Calculated properties

CaTi2SnO6 in Amm2 | r2SCAN meta-GGA | ρ 4.54 g/cc | E_compound − E_competing phases 39 meV per atom | energy of cohesion 6.14 eV/atom
Sc2GaTe in P63/mmc | DFT-LDA | B0 75 GPa
Co8Al in I4/mmm | r2SCAN meta-GGA | ΔEf -0.1 eV/atom
magnesium metagermanate (MgGeO3) in Pbca, no. 61, (021)-oriented surface | r2SCAN meta-GGA | specific surface energy 1.0 J m⁻²